Calculated properties

| formula | space group | system | theory | result |
|---|---|---|---|---|
| InAl2N3 | P6_3mc | without spin polarization | DFT-r2SCAN | density 4.84 g/cm³; cohesive energy 5.00 eV/atom |
| PbS (lead(II) sulfide) | Pnma | bismuth atom occupying a lead lattice site (Bi_Pb) | derived from HSE06, and from a hydrogen-like model (on r2SCAN+rVV10's band mass), and from the study of a defect (r2SCAN+rVV10, against HSE06's band edges) | formation energy of the ionised donor at the conduction-band bottom 0.80 eV |
| Zr2V2C3 | C2/m | cobalt interstitial (Co_i) | revTPSS | binding energy of one added Co atom -2.31 eV; volume that one added Co atom takes up 10.9 Å³; change of the cell's net moment with one Co atom added 0.00 μB |
| Ca2PbAlF9 | P-1 | - | DFT-r2SCAN | bulk modulus 63 GPa |